Calculated properties

r2SCAN+rVV10//rev-vdW-DF2 predicts that the reaction Co(tmeda)Cl2(g) + CH3CH(CH3)OH(g) → Co(s) + tmeda(g) + CH3C(CH3)O(g) + 2 HCl(g) (tmeda: tetramethylethylenediamine) (remark: this method missed its lab check, putting depositions too far uphill) has an electronic reaction energy of 2.34 eV, a reaction free energy with each gas at 1 bar (200 °C) of 0.61 eV, a reaction free energy with each gas at 1 bar (300 °C) of 0.32 eV and a reaction free energy with each gas at 1 bar (400 °C) of 0.03 eV. r2SCAN+rVV10//rev-vdW-DF2 predicts that the reaction Cu(hfac)2(g) + [Al(N(CH3)2)3]2(g) + 13/2 H2(g) → CuAl(s) + Al(N(CH3)2)2(hfac)(g) + 4 CH3NCH2(g) + CH3CCH(g) + C2H4(g) + 2 H2O(g) + 6 HF(g) (hfac: hexafluoroacetylacetonate) (remark: this method missed its lab check, putting depositions too far uphill) has an electronic reaction energy of 2.60 eV, a reaction free energy with each gas at 1 bar (200 °C) of -3.13 eV, a reaction free energy with each gas at 1 bar (300 °C) of -4.39 eV and a reaction free energy with each gas at 1 bar (400 °C) of -5.63 eV. RPBE//rev-vdW-DF2 predicts that the reaction Cu(hfac)(vtms)(g) + Al(CH3)3(g) → Cu(s) + Al(hfac)(CH3)2(g) + vtms(g) + CH3(g) (hfac: hexafluoroacetylacetonate, vtms: vinyltrimethylsilane, SiC5H12) (remark: this method missed its lab check, putting depositions too far uphill) has an electronic reaction energy of -0.13 eV, a reaction free energy with each gas at 1 bar (200 °C) of -0.92 eV, a reaction free energy with each gas at 1 bar (300 °C) of -1.07 eV and a reaction free energy with each gas at 1 bar (400 °C) of -1.21 eV. optB88-vdW//rev-vdW-DF2 predicts that TaF5(g) + 13/4 SiH2Cl2(g) → TaSi2(s) + 5/4 SiF4(g) + 13/2 HCl(g) (remark: this method missed its lab check, putting depositions too far uphill) has an electronic reaction energy of 2.99 eV, a reaction free energy with each gas at 1 bar (200 °C) of 1.14 eV, a reaction free energy with each gas at 1 bar (300 °C) of 0.77 eV and a reaction free energy with each gas at 1 bar (400 °C) of 0.40 eV. RPBE//rev-vdW-DF2 predicts that the reaction Pt(CH3)3Cp(g) + 2 CH3CH2OH(g) → Pt(s) + CpH(g) + 2 CH3CHO(g) + 3 CH4(g) (remark: this method missed its lab check, putting depositions too far uphill) has an electronic reaction energy of -2.04 eV, a reaction free energy with each gas at 1 bar (200 °C) of -4.24 eV, a reaction free energy with each gas at 1 bar (300 °C) of -4.63 eV and a reaction free energy with each gas at 1 bar (400 °C) of -5.01 eV. rev-vdW-DF2 gives the reaction 1/2 Pt(s) + PtF6(g) → 3/2 PtF4(s) (remark: this method missed its lab check, putting depositions too far uphill) an electronic reaction energy of -2.08 eV, a reaction free energy with each gas at 1 bar (200 °C) of -0.97 eV, a reaction free energy with each gas at 1 bar (300 °C) of -0.75 eV and a reaction free energy with each gas at 1 bar (400 °C) of -0.54 eV. r2SCAN+rVV10//rev-vdW-DF2 gives the reaction Rh(C2H4)2(acac)(g) + 3/14 CH3OH(g) → Rh(s) + 5/7 Hacac(g) + 17/7 C2H4(g) + 3/14 HCHO(g) + 4/7 CO(g) (Hacac: acetylacetone (enol), acac: acetylacetonate) (remark: this method missed its lab check, putting depositions too far uphill) an electronic reaction energy of 1.55 eV, a reaction free energy with each gas at 1 bar (200 °C) of -0.73 eV, a reaction free energy with each gas at 1 bar (300 °C) of -1.16 eV and a reaction free energy with each gas at 1 bar (400 °C) of -1.58 eV. rev-vdW-DF2 gives the reaction 3/2 Mo2N(s) + MoCl5(g) → 5/2 MoCl2(s) + 3/2 MoN(s) (remark: this method missed its lab check, putting depositions too far uphill) an electronic reaction energy of -3.12 eV, a reaction free energy with each gas at 1 bar (200 °C) of -1.80 eV, a reaction free energy with each gas at 1 bar (300 °C) of -1.54 eV and a reaction free energy with each gas at 1 bar (400 °C) of -1.28 eV. rev-vdW-DF2 gives the reaction NiCp2(g) + 10 HCOOH(g) → Ni(s) + 20 CO(g) + 15 H2(g) (remark: this method missed its lab check, putting depositions too far uphill) an electronic reaction energy of 22.44 eV, a reaction free energy with each gas at 1 bar (200 °C) of 2.60 eV, a reaction free energy with each gas at 1 bar (300 °C) of -0.71 eV and a reaction free energy with each gas at 1 bar (400 °C) of -4.04 eV. optB88-vdW//rev-vdW-DF2 gives the reaction Ru(hfac)2(CO)2(g) + 11 Zn(C2H5)2(g) → Ru(s) + 11 Zn(g) + 25 C2H4(g) + 6 CO(g) + 12 HF(g) (hfac: hexafluoroacetylacetonate) (remark: this method missed its lab check, putting depositions too far uphill) an electronic reaction energy of 22.31 eV, a reaction free energy with each gas at 1 bar (200 °C) of -7.69 eV, a reaction free energy with each gas at 1 bar (300 °C) of -13.47 eV and a reaction free energy with each gas at 1 bar (400 °C) of -19.20 eV. rev-vdW-DF2 predicts that the reaction NiCp(NO)(g) + Al(CH3)3(g) → NiAl(s) + CpH(g) + CO(g) + 1/2 N2(g) + 2 CH4(g) (remark: this method missed its lab check, putting depositions too far uphill) has an electronic reaction energy of -2.92 eV, a reaction free energy with each gas at 1 bar (200 °C) of -4.36 eV, a reaction free energy with each gas at 1 bar (300 °C) of -4.64 eV and a reaction free energy with each gas at 1 bar (400 °C) of -4.92 eV. r2SCAN+rVV10//rev-vdW-DF2 gives the WOCl4 + H2 reaction WOCl4(g) + 2 H2(g) → W(s) + 1/2 O2(g) + 4 HCl(g) (remark: this method missed its lab check, putting depositions too far uphill) an electronic reaction energy of 3.69 eV, a reaction free energy with each gas at 1 bar (200 °C) of 2.61 eV, a reaction free energy with each gas at 1 bar (300 °C) of 2.39 eV and a reaction free energy with each gas at 1 bar (400 °C) of 2.17 eV. r2SCAN+rVV10//rev-vdW-DF2 gives the reaction 5 MoOCl4(g) + 26 SiH2I2(g) → Mo5Si3(s) + 5 SiCl4(g) + 13 SiI4(g) + 5 SiO(g) + 26 H2(g) (remark: this method missed its lab check, putting depositions too far uphill) an electronic reaction energy of -7.56 eV, a reaction free energy with each gas at 1 bar (200 °C) of -15.85 eV, a reaction free energy with each gas at 1 bar (300 °C) of -17.37 eV and a reaction free energy with each gas at 1 bar (400 °C) of -18.93 eV. rev-vdW-DF2 predicts that the reaction 3/2 [Cu(Me-amd)]2(g) + 3 [Al(CH3)2Cl]2(g) → Cu3Al(s) + 3 Al(Me-amd)Cl2(g) + 2 Al(CH3)3(g) + 6 CH3(g) (Me-amd: N,N'-dimethylacetamidinate) (remark: this method missed its lab check, putting depositions too far uphill) has an electronic reaction energy of 8.12 eV, a reaction free energy with each gas at 1 bar (200 °C) of 2.40 eV, a reaction free energy with each gas at 1 bar (300 °C) of 1.34 eV and a reaction free energy with each gas at 1 bar (400 °C) of 0.31 eV. RPBE//rev-vdW-DF2 gives 5 TiCl4(g) + 16 SiH2Cl2(g) → Ti5Si3(s) + 13 SiCl4(g) + 16 H2(g) (remark: this method missed its lab check, putting depositions too far uphill) an electronic reaction energy of 4.33 eV, a reaction free energy with each gas at 1 bar (200 °C) of 1.89 eV, a reaction free energy with each gas at 1 bar (300 °C) of 1.51 eV and a reaction free energy with each gas at 1 bar (400 °C) of 1.09 eV. optB88-vdW//rev-vdW-DF2 predicts that the reaction 7 CoSi(s) + Co(iPr-amd)2(g) → 4 Co2Si(s) + Si3N4(s) + 15/2 C(s) + 17/2 CH4(g) (iPr-amd: N,N'-diisopropylacetamidinate) (remark: this method missed its lab check, putting depositions too far uphill) has an electronic reaction energy of -10.81 eV, a reaction free energy with each gas at 1 bar (200 °C) of -15.92 eV, a reaction free energy with each gas at 1 bar (300 °C) of -16.83 eV and a reaction free energy with each gas at 1 bar (400 °C) of -17.72 eV. RPBE//rev-vdW-DF2 predicts that the reaction Ir(C2H4)2Cp(g) + 16/5 N2H4(g) → Ir(s) + 32/5 HCN(g) + 9/2 H2(g) + 13/5 CH4(g) (remark: this method missed its lab check, putting depositions too far uphill) has an electronic reaction energy of 2.36 eV, a reaction free energy with each gas at 1 bar (200 °C) of -5.60 eV, a reaction free energy with each gas at 1 bar (300 °C) of -6.93 eV and a reaction free energy with each gas at 1 bar (400 °C) of -8.27 eV. r2SCAN+rVV10//rev-vdW-DF2 gives the reaction HfBr4(g) + 3/2 (CH3)3CNH2(g) → HfN(s) + CH3C(CH2)CH3(g) + 1/2 CH3C(CH3)NH(g) + 1/4 C2H4(g) + 4 HBr(g) (remark: this method missed its lab check, putting depositions too far uphill) an electronic reaction energy of 4.64 eV, a reaction free energy with each gas at 1 bar (200 °C) of 1.92 eV, a reaction free energy with each gas at 1 bar (300 °C) of 1.47 eV and a reaction free energy with each gas at 1 bar (400 °C) of 1.03 eV. RPBE//rev-vdW-DF2 gives the reaction Mo(C6H6)2(g) + 4 SiH3Cl(g) → MoSi2(s) + C6H6(g) + 2 SiCl2(g) + 3 C2H2(g) + 6 H2(g) (remark: this method missed its lab check, putting depositions too far uphill) an electronic reaction energy of 5.95 eV, a reaction free energy with each gas at 1 bar (200 °C) of 0.77 eV, a reaction free energy with each gas at 1 bar (300 °C) of -0.20 eV and a reaction free energy with each gas at 1 bar (400 °C) of -1.17 eV. RPBE//rev-vdW-DF2 predicts that the reaction Co(CO)3(NO)(g) + 4 SiH3Cl(g) → CoSi2(s) + 2 SiCl2(g) + 3 CO(g) + 6 H2(g) + NO(g) (remark: this method missed its lab check, putting depositions too far uphill) has an electronic reaction energy of 4.83 eV, a reaction free energy with each gas at 1 bar (200 °C) of 0.21 eV, a reaction free energy with each gas at 1 bar (300 °C) of -0.64 eV and a reaction free energy with each gas at 1 bar (400 °C) of -1.50 eV. optB88-vdW//rev-vdW-DF2 gives the reaction 5 Ni(CH2CHCH2)Cp(g) + 8 AlCl3(g) + 29/2 H2(g) → Ni5Al3(s) + 5 AlCp(g) + 5 C2H2(g) + 5 CH4(g) + 24 HCl(g) (remark: this method missed its lab check, putting depositions too far uphill) an electronic reaction energy of 27.79 eV, a reaction free energy with each gas at 1 bar (200 °C) of 19.42 eV, a reaction free energy with each gas at 1 bar (300 °C) of 17.68 eV and a reaction free energy with each gas at 1 bar (400 °C) of 15.98 eV. optB88-vdW//rev-vdW-DF2 predicts that HfBr4(g) + 3 SiH3CH3(g) → HfSi(s) + 2 SiBr2(g) + 3 H2(g) + 3 CH4(g) (remark: this method missed its lab check, putting depositions too far uphill) has an electronic reaction energy of 2.89 eV, a reaction free energy with each gas at 1 bar (200 °C) of 0.66 eV, a reaction free energy with each gas at 1 bar (300 °C) of 0.21 eV and a reaction free energy with each gas at 1 bar (400 °C) of -0.25 eV. RPBE//rev-vdW-DF2 predicts that the reaction Hf(N(CH3)2)4(g) + 2 SiH4(g) → HfSi2(s) + 4 CH3NCH2(g) + 6 H2(g) (remark: this method missed its lab check, putting depositions too far uphill) has an electronic reaction energy of 4.16 eV, a reaction free energy with each gas at 1 bar (200 °C) of -0.87 eV, a reaction free energy with each gas at 1 bar (300 °C) of -1.76 eV and a reaction free energy with each gas at 1 bar (400 °C) of -2.65 eV. optB88-vdW//rev-vdW-DF2 predicts that the reaction W((CH3)3CN)2(N(CH3)2)2(g) + 2 SiCl4(g) + 5 H2(g) → WSi2(s) + 2 CH3C(CH2)CH3(g) + 2 CH3NCH2(g) + 8 HCl(g) + 2 NH3(g) (remark: this method missed its lab check, putting depositions too far uphill) has an electronic reaction energy of 8.54 eV, a reaction free energy with each gas at 1 bar (200 °C) of 3.66 eV, a reaction free energy with each gas at 1 bar (300 °C) of 2.67 eV and a reaction free energy with each gas at 1 bar (400 °C) of 1.70 eV.